Calculated properties

Formula  Space group  Functional  Result
Bi2La4Sb2ScZr3  C2  r²SCAN  energy of formation -0.83 eV per atom
Nb4Pt5Pd  P4/mmm  PET-MAD-S 1.6 (machine-learned potential)  bulk modulus 204 GPa